We ran r2SCAN on the Mössbauer signal from 193Ir nuclei in Ti2Mn2Ir2GaAl (space group C222) and found that its isomer shift against Ir metal (Ir) is 0.83 mm/s.
When ThH2I2 (space group R-3m) is calculated with r2SCAN shifted to the HSE06 gap+SOC, the computed onset above band gap is 0.12 eV, the onset of direct absorption at 10 per μm is 3.40 eV, the direct absorption at 589 nm is 0.00 per μm and the efficiency of an ideal solar cell 0.5 μm thick by direct absorption is 8.2 %.
When gallium(I) bromide (space group C2/m) is calculated with r2SCAN+rVV10, the electrons per atom (filled shells, Ga 4s) is 1.2, the band centre from the valence band top (filled shells, Ga 4s) is -6.71 eV, the electrons per atom (filled shells, Ga 4p) is 1.7, the electrons per atom (filled shells, Br 4p) is 5.3 and the band centre from the valence band top (filled shells, Br 4p) is -3.99 eV.
We ran r2SCAN+U on V2O3F (space group Cmcm) and found that its log moment slope with log volume is 0.20 and its hydrostatic bulk modulus is 115 GPa.
We ran r2SCAN on Y6Cu2Au (space group Immm) and found that its mean Bader charge (Y) is 1.11 e, its mean Bader charge (Cu) is -1.89 e and its mean Bader charge (Au) is -2.86 e.
When Ge8Se7S (space group P-1) is calculated with r2SCAN+rVV10, the electrons per atom (filled shells, Ge 4s) is 1.8, the band centre from the valence band top (filled shells, Ge 4s) is -6.91 eV, the electrons per atom (filled shells, Ge 4p) is 2.0, the electrons per atom (filled shells, Se 4p) is 4.3, the band centre from the valence band top (filled shells, Se 4p) is -3.16 eV and the electrons per atom (filled shells, S 3p) is 4.4.
We ran HSE06 on AgOsCl5 (space group C2/c) and found that its computed band gap is 1.80 eV.
When Hf2PtCu3 (space group P4mm) is calculated with r2SCAN, the nearest neighbours (Hf–Cu) is 2.65 Å, the nearest neighbours (Cu–Cu) is 2.67 Å and the nearest neighbours (Hf–Pt) is 2.74 Å.
We ran r2SCAN+rVV10 on SmCuPCl (space group R-3m) (remark: 4f levels left out) and found that its computed band gap is 0.77 eV.
When CdCrPuO6 (space group P-31c) is calculated with r2SCAN, the energy above hull is 192 meV/atom, the cohesive energy is 4.90 eV/atom, the density is 7.38 g/cm³ and the formation energy with spin-orbit coupling is -2.208 eV/atom.
When CsSF5 (space group P21/m) is calculated with r2SCAN, the distance to the next valence band is 0.00 eV.
We ran r2SCAN on AgSO4·H2O (space group P-1) and found that its mean Bader charge (Ag) is 1.15 e, its mean Bader charge (H) is 0.65 e, its mean Bader charge (S) is 4.06 e and its mean Bader charge (O) is -1.30 e.
We ran r2SCAN on CaAgIn6 (space group P4/mmm) and found that its electrons per atom (filled shells, Ag 4d) is 9.7, its band centre from the Fermi level (filled shells, Ag 4d) is -5.69 eV, its electrons per atom (filled shells, In 5s) is 1.1, its band centre from the Fermi level (filled shells, In 5s) is -5.86 eV, its electrons per atom (filled shells, In 5p) is 2.2 and its band centre from the Fermi level (filled shells, In 5p) is -3.24 eV.
When Au2SbSe (space group R-3m) is calculated with r2SCAN, the unscreened plasma energy of free electrons is 6.96 eV, the least unscreened plasma energy over polarisations is 6.54 eV, the lowest plasmon is 7.76 eV, the plasmonic quality −ε1/ε2 at 633 nm is 0.61, the sunlight absorbed by an opaque piece is 26 % and the daylight through a 10 nm film is 19 %.
We ran r2SCAN+rVV10 on Sr5Ge2Sb2 (space group Cmce) and found that its electrons per atom (filled shells, Sb 5p) is 4.9 and its band centre from the valence band top (filled shells, Sb 5p) is -1.30 eV.
When La2Mg16Bi (space group R3m) is calculated with r2SCAN, the volume is 25.0 Å³ per atom.